{"compound": "Si(100)-(2×1), with one NH2 and one H on each dimer, and every NH2 on the same side of the row", "system": "C atom (bonded to 3 H and C; one of 3 alike) of intact adsorbed GaEt3, coverage 0.85 per nm²", "method": "r2SCAN on r2SCAN+rVV10 geometries", "ground-state partial charge on C from Bader analysis [e]": 0.04, "final-state Bader charge of C, including the core-hole charge [e]": -1.08, "gain in QTAIM electron population of the adsorbate due to the core hole (exaggerates the charge transfer)": 0.07, "initial-state C 1s CLS range over like atoms (max − min) [eV]": 0.13}
{"compound": "a-InGaZnO4 model prepared by cooling at 3 K/ps", "system": "In atom (bonded to 6 O; 3.88 Å from the defect) at an O vacancy holding two H (charge 0; as two H on metals; the missing O was bonded to 2 In and 2 Zn; nearest metals In at 2.0 Å, Zn at 2.0 Å, Zn at 2.2 Å, In at 2.7 Å and Ga at 3.3 Å)", "method": "r2SCAN", "remark": "not checked against measurements; a learned potential made the glass; with the core hole its sign may differ", "initial-state indium 1s core-electron binding energy minus its mean value in the film without defects [eV]": -0.03, "change in the atom's initial-state In 1s binding energy on introducing the defect [eV]": 0.13}
{"compound": "clean (11-20)-oriented AlN surface", "system": "reaction GaCl3(g) → GaCl2* + Cl* (dissociative adsorption; GaCl2 goes to the Al atom and Cl to the N atom) at two bonded surface atoms (bare Al and bare N), lateral cell size 1.07 nm²", "method": "r2SCAN+rVV10", "remark": "this method missed its lab check on barriers", "reaction barrier with respect to the adsorbed initial state [eV]": 3.05, "ETS relative to the separated reactants [eV]": -0.55}
{"compound": "PtSi (platinum silicide)", "space_group": "Pnma, no. 62", "system": "isolated [001] nanowire with a diameter of 0.95 nm, made, 28 atoms per unit cell, composition Pt14Si14", "method": "PBEsol + non-self-consistent spin-orbit coupling on rescaled r2SCAN geometries", "remark": "partly reconstructed from the ideal cut", "computed band gap [eV]": 0.07, "lab value": "undoped PtSi (B31, Pnma): band gap 0 eV (a metal, no gap)"}
{"compound": "fcc Cu with interstitial O at its Σ5 (310)[001] symmetric tilt grain boundary", "system": "coverage of 1 O per 0.20 nm² of grain boundary, loaded in tension perpendicular to the boundary at 0 K without Poisson contraction, 40-site bicrystal supercell with a smallest lateral dimension of 3.6 Å and boundaries separated by 12 Å, strain referenced to the pristine bicrystal's length", "method": "r2SCAN", "remark": "a rearranged structure's, as it gave way in part first, so it may depend much on the loading steps", "distance between the Cu-O neighbours that the load stretches most (at the highest stress) [Å]": 3.60, "radius of the largest empty sphere at the stress maximum, to the nearest atomic centre [Å]": 2.7, "maximum lateral displacement between neighbouring atoms at peak stress [Å]": 1.0}
{"compound": "MgZnO2", "space_group": "Pmc21", "system": "Re on Mg's site, an ordered alloy", "method": "r2SCAN", "remark": "the spin is unsure", "number of singly occupied orbitals in the +4 charge state": 1, "number of singly occupied orbitals in the +3 charge state": 2, "number of singly occupied orbitals in the 0 charge state": 3, "local magnetic moment on the Re atom in charge state +4, within its PAW sphere [Bohr magnetons]": 0.77, "local magnetic moment on the Re atom in charge state +3, within its PAW sphere [Bohr magnetons]": 1.56, "local magnetic moment on the Re atom in charge state 0, within its PAW sphere [Bohr magnetons]": 2.40}
{"compound": "reaction Al(N(CH3)2)2(CH3)* → Al(N(CH3)2)(CH3)* + N(CH3)2* on Al-terminated Al3Ti(110) precovered with 8.6 C per nm²", "system": "lateral cell area: 1.4 nm²", "method": "r2SCAN+rVV10//rev-vdW-DF2", "remark": "the same calculation in rev-vdW-DF2 missed its lab check on clean surfaces' barriers; the layer has a lower arrangement that the search missed; the surface itself rearranges; counts from the reactant's rearranged layer; may include a further rebuilding of the surface; any barrier to entering the layer is left out", "ETS relative to the gas-phase reactant [eV]": -3.96}
{"compound": "Cl-precovered (8.1 atoms/nm²) Si termination of tetragonal MoSi2(112) with one I adatom added", "system": "lateral cell area: 1.24 nm²", "method": "rev-vdW-DF2", "remark": "the surface itself rearranges; the layer rearranges into a higher form than its reference, and a lower one may exist; the layer has a lower arrangement that the search missed; may include a further rebuilding of the surface", "d_min(I–Si), adsorbate I to surface Si [Å]": 2.49}
{"compound": "amorphous In-Zn mixed oxide with a molar In-to-Zn ratio of 2:1", "system": "O atom (bonded to 2 In and 1 Zn; 2.27 Å from the defect) at interstitial H (charge +1; as a hydroxyl; nearest metals In at 2.6 Å, In at 2.6 Å, In at 2.6 Å, In at 2.7 Å and Zn at 2.8 Å)", "method": "r2SCAN", "remark": "such values missed their lab check; a learned potential made the glass; includes a lasting rearrangement of the glass", "C_Q (e²qQ/h) of ¹⁷O [MHz]": -4.02, "ηQ": 0.69}
{"compound": "ZnO (zinc oxide)", "system": "Mg_{Zn}–Ag_{Zn}, charge +1, spin 1, about C1 symmetry, nucleus: Ag with 4 O at 2.08 to 2.13 Å, part of the defect and with the most spin", "method": "r2SCAN on HSE06 geometries", "spin density integrated over the atom's Voronoi cell [electrons]": 0.539}
{"compound": "As-terminated In0.5Ga0.5As(001)/Al2O3 heterostructure", "system": "As on Ga's site with added H (charge +1; 8.8 Å into the In0.5Ga0.5As from the interface; nearest its centre are As at 1.0 Å, H at 1.0 Å and As at 2.5 Å) in a stack", "method": "PBEsol on HSE06 geometries", "remark": "atoms' shifts narrowly missed their lab check; one small model of the interface; the alloy is an ordered stand-in", "initial-state Ga 2p XPS shift produced by the defect at a single atomic site 4.1 Å from its center [eV]": 0.27, "initial-state Ga 2p XPS shift produced by the defect at a single atomic site 4.2 Å from its center [eV]": 0.25, "initial-state In 3d XPS shift produced by the defect at a single atomic site 4.3 Å from its center [eV]": 0.27, "initial-state In 3d XPS shift produced by the defect at a single atomic site 4.4 Å from its center [eV]": 0.28, "initial-state As 3d XPS shift produced by the defect at a single atomic site 4.4 Å from its center [eV]": 0.21, "defect-induced As 3d core-level binding energy shift (initial-state approximation, mean of 3 atoms at 4.5 Å from the defect centre) [eV]": 0.21}
{"compound": "amorphous La2Si2O7", "system": "one Ar atom, at one cell's bottleneck, centred 1.72 Å from the nearest atom of the undisturbed glass, closest contact Ar to O 2.69 Å", "method": "r2SCAN+rVV10", "remark": "not checked against measurements; a learned potential made the glass; bonds of the glass change; what the saddle joins is unconfirmed; the top is approximate, as no saddle converged", "permeation energy barrier ΔE_perm (top of the easiest pathway through the glass, with the free gas as zero) [eV]": 2.73, "diffusion barrier (highest point on the lowest-barrier path through the glass, relative to the lowest-energy site) [eV]": 2.88, "ZPE correction to the activation energy of permeation [eV]": 0.03}
{"compound": "amorphous Ga-Zn mixed oxide with a molar Ga-to-Zn ratio of 1:1", "system": "O atom (bonded to 3 Ga at 1.82 to 1.86 Å), non-defective cell, melt-quench realization 7", "method": "LAK on r2SCAN geometries", "remark": "such values missed their lab check; a learned potential made the glass", "C_Q (e²qQ/h) of ¹⁷O [MHz]": 5.00}
{"compound": "Au2Ca", "space_group": "Imma, no. 74", "system": "Fuchs–Sondheimer p = 0, no grain-boundary scattering, averaged over orientations", "method": "r2SCAN with spin–orbit coupling + a Boltzmann size-effect model", "remark": "not checked against measurements; its bulk resistivity comes from a calculation that missed its lab check", "line resistivity at 295 K (5 nm CD, aspect ratio 1) [micro-ohm cm]": 48.8, "line resistivity at 295 K (10 nm CD, aspect ratio 1) [micro-ohm cm]": 31.1, "line resistivity at 295 K (20 nm CD, aspect ratio 1) [micro-ohm cm]": 22.2, "line resistivity at 295 K (50 nm CD, aspect ratio 1) [micro-ohm cm]": 17.0}
{"compound": "Ge4Se3S", "space_group": "P-1, no. 2", "system": "point defect Bi_{Ge}, ordered alloy, 2i site coordinated by 1 S and 2 Se, mean distance 2.53 Å", "method": "HSE06", "remark": "spin-orbit coupling matters here, and is left out; this method missed its lab check", "transition level ε(+1/−1) measured from the VBM [eV]": 1.19, "transition level ε(+1/−1) measured down from the CBM [eV]": 0.28}
{"compound": "GaN (gallium nitride)", "system": "F_{i}–Sc_{Ga}, charge 0, spin 1/2, about Cs symmetry, nucleus: N with 3 Ga at 1.89 to 1.95 Å and 1 F at 2.17 Å, with the most spin", "method": "r2SCAN on HSE06 geometries", "remark": "this charge is never the stable one; in a test radical the isotropic part was over 25% off the all-electron value", "isotropic ¹⁴N hfcc [MHz]": 58.6, "¹⁴N anisotropic hyperfine constant b (A∥ = a + 2b) [MHz]": 38.6}